Computed values

r2SCAN meta-GGA run on Cu at the Σ5 (210)[001] symmetric tilt grain boundary in fcc Ir, most stable site, one solute atom per 0.83 nm² finished: shortest Cu-Ir distance from the solute = 2.61 Å, Bader charge of the Cu solute = 0.38 e, Voronoi cell volume of the Cu solute = 14.1 Å3
LAK + defect scattering theory run on cubic AlNb3 in Pm-3n, Al antisite on the Nb site (remark: not checked against measurements; the lattice has imaginary phonons in one or more functionals) finished: dilute-limit defect resistivity per at.% = 20.7 μΩ cm per at.%
r2SCAN-D4//PBE0-D3(BJ) run on gas-phase reaction ReCp(CO)2(PMe3) → ReCp(CO)2 + PMe3 (remark: not checked against measurements) finished: bond dissociation enthalpy, ΔH_298 = 296.7 kJ mol⁻¹
transition-state theory on HSE06-D3(BJ)//r2SCAN+rVV10 with a ωB97M-V cluster correction run on β-Si3N4(0001) surface with 6.0 NH2/nm² and 6.0 NH/nm², reaction N-H* + SiH3(NMe2) → N-SiH3* + HNMe2 (first ligand exchange), 1.50 nm² cell (remark: r2SCAN+rVV10 missed its lab check on barriers) finished: base-10 logarithm of the forward reaction rate (s⁻¹ per vacant site) for the gaseous reactant at 1 Torr and 100 °C = -10.6, base-10 logarithm of the forward reaction rate (s⁻¹ per vacant site) for the gaseous reactant at 1 Torr and 200 °C = -8.3, base-10 logarithm of the forward reaction rate (s⁻¹ per vacant site) for the gaseous reactant at 1 Torr and 300 °C = -6.8, base-10 logarithm of the forward reaction rate (s⁻¹ per vacant site) for the gaseous reactant at 1 Torr and 400 °C = -5.7, log10 of the rate constant (s⁻¹) for reaction from the adsorbed state at 100 °C = -3.9, log10 of the rate constant (s⁻¹) for reaction from the adsorbed state at 200 °C = -0.6
harmonic transition-state theory on optB88-vdW//rev-vdW-DF2 run on the reaction Ru(Me-amd)* → Ru* + Me-amd* on Ru(10-15), Me-amd: N,N'-dimethylacetamidinate (remark: the same calculation in rev-vdW-DF2 missed its lab check on barriers; no saddle was found on the path) finished: log10(k_1/s⁻¹), forward step, T = 200 °C = 11.4, log10(k_1/s⁻¹), forward step, T = 300 °C = 11.8, log10(k_1/s⁻¹), forward step, T = 400 °C = 12.2, log₁₀(k_−1/s⁻¹), reverse step, per site with θ = 1 for each reacting adsorbate, T = 300 °C = 10.0
rev-vdW-DF2 run on the reaction CH3C(CH3)NCCH2* → CH3C(CH2)NCCH2* + H* on Si-terminated CoSi2(111) finished: breaking C-H bond distance at the TS = 1.49 Å, rigid-slab imaginary frequency at the first-order saddle point, given as a positive number = 1086 1/cm, Bader charge on the adsorbate in the transition state (net) = -1.15 e, ZPE correction to the forward barrier = -0.16 eV
LAK + Boltzmann transport with a constant mean free path run on B2 RhAl in Pm-3m, r2SCAN structure (remark: the same calculation in r2SCAN missed its lab check; the mean Hall coefficient's sign depends on the scattering that is assumed) finished: ordinary Hall effect (OHE) coefficient at 295 K (weak field, negative for electrons) = -2.16 ×10⁻¹⁰ m³/C
PBEsol (partly with r2SCAN force constants) + T-matrix and Boltzmann transport run on rock-salt MgO, magnesium monovacancy (V_Mg), charge -2, no free-carrier scattering, 1e20 defects/cm³ (remark: the same calculation in r2SCAN missed its lab check on dopants that give free carriers; the defect's scattering is probably a little low; the change in the bonds probably reaches beyond the atoms calculated; a lower structure may have been missed; this charge state may not be the stable one) finished: drop in κ_lat at T = 300 K = 23 %, defect contribution to the thermal resistivity at 300 K = 5.5 m K/kW
PBEsol + defect scattering theory run on monoclinic AlCu in C2/m, vacant Cu site, the 4i Cu site whose nearest neighbor is Al at 2.38 Å, cell with β = 125° (remark: not checked against measurements) finished: direction-averaged residual resistivity per atomic percent in the dilute limit = 3.12 μΩ cm per at.%
HISS run on V_O near the a-HfO2/a-InGaZnO4 interface, 0.5 Å into the amorphous InGaZnO4 from interface 2, total charge +2, reaction: H in the O vacancy + H on a nearby anion → the vacancy + H2 (remark: one path at one site in one model; not checked against measurements) finished: reverse activation energy = 0.27 eV
PBE0-D3(BJ)//ωB97X-D3(BJ) run on gas-phase dissociative electron attachment e⁻ + Hf(NMe2)4 → Hf(NMe2)3 + NMe2⁻ (remark: not checked against measurements) finished: 0 K thermochemical limit for the reaction = 3.55 eV
r2SCAN-D4//ωB97X-D3(BJ) run on gas-phase dissociation TiF3(NMe2) → TiF3 + NMe2 (remark: not checked against measurements) finished: BDE at 0 K = 3.27 eV
harmonic transition-state theory on r2SCAN+rVV10//rev-vdW-DF2 run on CH3I* → CH3* + I* on Co/Si-terminated CoSi(100) (remark: the same calculation in rev-vdW-DF2 missed its lab check on barriers; the slab's lower magnetic state isn't used) finished: log10(k_1/s⁻¹), forward step, T = 200 °C = 6.6, log10(k_1/s⁻¹), forward step, T = 300 °C = 7.6, log10(k_1/s⁻¹), forward step, T = 400 °C = 8.3, log₁₀(k_−1/s⁻¹), reverse step, per site with θ = 1 for each reacting adsorbate, T = 300 °C = -2.4, common logarithm of the reaction probability per molecule striking the surface from the gas at 300 °C = 0.0
r2SCAN with half a core hole run on amorphous oxide of In and Ga in the atomic ratio 3:1, O atom (neighbours In at 2.13 Å (which has 6 O), In at 2.16 Å (6 O), In at 2.16 Å (6 O), In at 2.18 Å (6 O)), defect-free, quenched sample 1, 1 eV broadening, energy scale calibrated to ZnO's measured peak (remark: such values missed their lab check; a learned potential made the glass) finished: O K-edge absorption onset at a cross section of 0.25 Mb = 532.20 eV, normalized first moment of the O K-edge XAS spectrum over 528–548 eV = 538.51 eV, O K-edge XANES peak energy (peak 1 of 2) = 534.4 eV, O K-edge photoabsorption peak location (no. 2 of 2) = 539.0 eV
r2SCAN + T-matrix and Boltzmann transport run on wurtzite ZnO, substitutional Zr on the Zn site, charge +2, no free-carrier scattering, 1e20 defects/cm³ (remark: this method missed its lab check on dopants that give free carriers; the change in the bonds probably reaches beyond the atoms calculated; the longest shear waves are probably too slow) finished: average mass-only phonon-defect scattering rate at 0.5 THz = 0.0020 ns⁻¹, average mass-only phonon-defect scattering rate at 1 THz = 0.032 ns⁻¹
r2SCAN+rVV10 run on Cl2 adsorbed at the bare (101) facet of anatase-phase TiO2, coverage 0.86 per nm², intact finished: shortest interfacial Cl-Ti bond, adsorbate Cl to substrate Ti = 2.84 Å, largest Δr(Cl–Cl) upon adsorption = 0.002 Å